| formula | space group | theory | ΔH_f [eV atom⁻¹] |
|---|---|---|---|
| AlB2As3 | I-4m2 | MACE-MPA-0 (machine-learned potential) | -0.02 |